DFT results

When a two-dimensional crystal of WSSe (space group R3m, no. 160) (N = 4 layers) is calculated with PET-OMat-S+D3(BJ) (machine-learned potential), the cleavage energy is 0.58 J/m2.